InGaO3 (R32) (-0.75% biaxial strain in the (0001) plane) was studied in GGA-PBE (remark: doubtful), where its orientationally averaged effective hole mass (harmonic average) equals 2.268 mₑ.